Simulation summary

Compound	Space group	Method	Remark	Formation energy [eV per atom]
LaScVAsO8	I-4m2	DFT (r2SCAN)	-	-2.9
tetragonal Zr2TaNbNi4Ge8	I4mm	optB88-vdW	doubtful: it includes the strain energy of another functional's geometry	-0.4
tetragonal CaMg4Au2	P4_2/mnm	DFT (r2SCAN)	-	-0.5
tetragonal Ti4Zr2CoRh5	I4/mmm	MACE-MPA-0 (machine-learned potential)	-	-0.7
trigonal La3ZnIn2	P-3m1	DFT-PBEsol	-	-0.4
In5GaN6	Cm	hybrid DFT (HSE06)	-	0.0
CaZrV2O8	I-4m2	DFT-PBEsol	-	-2.9
rhombohedral NaLaTl2I6	R3	DFT (LDA)	doubtful: it includes the strain energy of another functional's geometry	-1.3
trigonal AlB2N2P	P3m1	r2SCAN+rVV10	-	-0.6
rhombohedral V3Cr3Pd2	R32	DFT (r2SCAN)	doubtful	0.0
tetragonal YLuCl2F4	I4/mmm	PET-MAD-S 1.6 (machine-learned potential)	-	-3.8
monoclinic Rb2H2Te	C2/c	DFT-PBEsol	-	-0.6
rhombohedral YAgOSe	R-3m	DFT-PBEsol	-	-1.9
Sb6Se4S2Te3	P-1	PET-OMat-S+D3(BJ) (machine-learned potential)	doubtful: it relaxed to a cell whose proportions differ from the given one's by over 8%	-0.2
Ga2AlNP2	P3m1	DFT (LDA)	doubtful: it includes the strain energy of another functional's geometry	-0.5
half-Heusler ZrNiBi	-	r2SCAN+rVV10	-	-0.4
orthorhombic Mg2ZnSSe2	Cmc2_1	hybrid DFT (HSE06)	-	-1.3
Ru4Ag2Cu5Ni	Cm	DFT-PBEsol	-	0.4
monoclinic Hf4Cu11Ni	Cm	PET-OMat-S (machine-learned potential)	-	-0.2
orthorhombic EuIrPt	Imma	DFT (r2SCAN)	-	-0.8
orthorhombic Ti6TaIn5	Cmmm	hybrid DFT (HSE06)	doubtful: it includes the strain energy of another functional's geometry	-0.2
Zr3FeCo2Ga3	P-62m	DFT (LDA)	doubtful: it includes the strain energy of another functional's geometry	-0.6
TaNbN2	P-62m	hybrid DFT (HSE06)	doubtful: it includes the strain energy of another functional's geometry	-1.3
orthorhombic TiNb5Rh4Cu4Al2	Fmm2	DFT (r2SCAN)	-	-0.3